Calculated properties

According to r²SCAN+D3(BJ), rhombohedral LaFCl$_{2}$ (R3m, no. 160) (at 8 GPa) has a volume of 19.8 Å³/atom.
According to optB86b-vdW, monoclinic Cu$_{5}$Ag (P2/m, no. 10) (remark: doubtful: it includes the strain energy of another functional's geometry) has an energy of formation of 0.07 eV/atom.
According to MACE-MPA-0 (machine-learned potential), Sc3Ni (Cmcm) (-1.5% biaxial strain in the (001) plane) has an energy relative to the unstrained cell of 2.283 meV/atom and a mean in-plane stress, positive in tension of -1.185 GPa.
According to BEEF-vdW, NbMo3S7Se (Cm) has a density of states within about 0.4 eV of the Fermi level of 0.306 states/eV per atom.
At the GGA-PBEsol level, monoclinic AgAuCl$_{5}$ (C2/m, no. 12) (remark: doubtful: the cells may differ in a second way, such as a distortion that only some of them made, so their differences needn't come from the stated change) shows a volume of 27.8 Å³/atom.
According to r²SCAN, tetragonal Mo$_{2}$N (I4$_{1}$/amd, no. 141) (+2.4% uniaxial strain along [110]) has a lattice constant a of 4.302 Å, a lattice constant c of 7.860 Å, a density of 9.408 g/cm³, a mean distance to the nearest neighbour of 2.083 Å, a shortest distance from N to its first shell of neighbours of 2.083 Å and a longest distance from N to its first shell of neighbours of 2.154 Å. In the lab, unstrained Mo2N (β, tetragonal, I41/amd) shows a = 4.204 Å and a density of 9.3 g/cm³.
According to r²SCAN, monoclinic Mn$_{2}$CaCs$_{2}$Te$_{4}$ (C2/m, no. 12) (on the lattice of Cs2CaCd2Te4) has a net moment of 1.11 μB/atom.
At the r²SCAN level, rhombohedral Al$_{2}$MnGeO$_{6}$ (R3, no. 146) shows a net moment of 0.50 μB/atom.
According to HISS, Ba2SnBi5 (I4mm) has a density of states within about 0.2 eV of the Fermi level of 0.372 states/eV per atom.
At the r²SCAN level, PtMnO2 (R-3m) (remark: doubtful) shows a mean Fermi velocity of 3.744 10⁵ m/s.
At the evGW0@r²SCAN level, monoclinic SnSrCs$_{2}$GeTe$_{4}$ (Cm, no. 8) shows a calculated smallest direct gap of 1.734 eV.
At the HSE level, Gd9ZnGa2 (Cmmm) shows a net moment of 6.03 μB/atom.
According to rev-vdW-DF2, γ-InSe (+2.4% biaxial strain in the (10-10) plane) has an energy relative to the unstrained cell of 4.735 meV/atom and a mean in-plane stress, positive in tension of 1.027 GPa.
According to HSE06+D3(BJ), C22H12S2 (P21) (at 2 GPa) has a calculated smallest direct gap of 2.059 eV and a hole mass (harmonic mean over directions) of 1.877 m_e.
At the GGA-PBEsol level, Ga3Al5P7As (R3m) shows a mean electron mass of 0.35 m_e.
At the HISS level, monoclinic CrCsSb$_{2}$S$_{7}$ (C2, no. 5) shows a largest spin moment on one atom of 3.005 μB.
At the PET-OMat-S (machine-learned potential) level, tetragonal Ga$_{5}$Ni$_{2}$RuTi$_{2}$ (P4/mmm, no. 123) shows a shear modulus (Hill average) of 59.97 GPa, a Young's modulus (Hill average) of 156.7 GPa, an elastic constant C11 of 192.2 GPa, an elastic constant C12 of 99.45 GPa, an elastic constant C13 of 111.9 GPa and an elastic constant C33 of 181.6 GPa.
At the GFN1-xTB (tight binding) level, Ge3Si2C (P3m1) (+3% uniaxial strain along [0001], other dimensions held) shows a density of states within about 0.4 eV of the Fermi level of 0.210 states/eV per atom, an energy relative to the unstrained cell of 9.321 meV/atom and a uniaxial stress, positive in tension of 4.798 GPa.
At the LDA level, tetragonal CuSrS$_{2}$ (P4/mmm, no. 123) shows a density of states within about 0.2 eV of the Fermi level of 0.301 states/eV per atom and a mean Fermi velocity of 6.506 10⁵ m/s.
According to GGA-PBEsol, monoclinic WSe$_{3}$O$_{12}$ (C2, no. 5) (+1% uniaxial strain along [001]) has a calculated band gap of 0.00 eV.
According to HSE, monoclinic Al$_{2}$GaIn$_{3}$As$_{6}$ (Cm, no. 8) (-1.2% biaxial strain in the (001) plane) has a longest distance from Ga to its first shell of neighbours of 2.481 Å and a strain normal to the (001) plane of 0.963 %.
According to HSE, tetragonal Al$_{3}$NiRu$_{2}$ (P4/mmm, no. 123) (+1.6% uniaxial strain along [001]) has a density of states within about 0.2 eV of the Fermi level of 0.271 states/eV per atom.
According to PET-OMat-S (machine-learned potential), Fe2Co2Pt5Au3 (Cm) has a bulk modulus of 182 GPa.
According to SevenNet-l3i5 (machine-learned potential), rhombohedral SnCr$_{2}$NiO$_{6}$ (R3, no. 146) has a volume of 10.9 Å³/atom.
At the r²SCAN level, rhombohedral PtPd$_{2}$CoTe$_{6}$ (R$\bar{3}$, no. 148) (at 1 GPa) shows a change in volume of -1.342 %.
At the SOGGA11 level, rhombohedral Ga$_{7}$As$_{3}$Sb$_{4}$ (R3, no. 146) (remark: doubtful: it includes the strain energy of another functional's geometry) shows an energy of formation of -0.10 eV/atom.
At the HISS level, monoclinic VZrS$_{3}$Se (Pm, no. 6) (-1.5% uniaxial strain along [010]) (remark: doubtful: the run may have ended in a false, metastable or unconverged electronic or spin state) shows a net moment of 0.22 μB/atom.
According to HSE, tetragonal AgWZr$_{2}$ (P4/mmm, no. 123) has a calculated band gap of 0.00 eV.
At the sX-LDA level, triclinic In$_{4}$Na$_{4}$As$_{3}$P (P1, no. 1) shows a calculated smallest direct gap of 0.629 eV.
According to GGA-PBEsol, orthorhombic CrNiNa$_{2}$F$_{7}$ (Imma, no. 74) has a mean electron mass of 2.42 m_e.
At the PBEsol+DMFT level, tetragonal AgMo$_{4}$ (I4/m, no. 87) shows a largest lasting moment of a d shell in the paramagnet of 0.073 μB, a largest instantaneous moment of a d shell of 1.764 μB and a mass enhancement of the quasiparticles of 1.114.
According to HSE, monoclinic Ta$_{2}$InYO$_{8}$ (P2, no. 3) (on the lattice of LaYTa2O8) has a calculated smallest direct gap of 4.745 eV and a median energy of the optical transitions of 9.528 eV.